First-principles data

According to r2SCAN, an O atom (bonded to 2 Ga and 1 Zn; 2.63 Å from the defect) at an O vacancy holding two H (charge 0; as two H on metals; the missing O was bonded to 2 Ga and 1 Zn; nearest metals Ga at 1.7 Å, Ga at 1.9 Å, Zn at 2.0 Å, Zn at 3.8 Å and In at 3.9 Å) in amorphous InGaZnO4 (remark: not checked against measurements; a learned potential made the glass; with the core hole its sign may differ) has an initial-state oxygen 1s core-electron binding energy minus its mean value in the film without defects of 0.06 eV and an initial-state contribution to the O 1s binding energy shift, referenced to the same atom with no defect present of 0.01 eV.